Computed values

ωB97M-V//ωB97X-D3(BJ) gives gaseous SiOF2 (name: difluorooxosilicon) (remark: not checked against measurements) an EA_vert of 0.47 eV, an electron affinity (adiabatic) of 1.49 eV and an anion vertical detachment energy of 2.73 eV.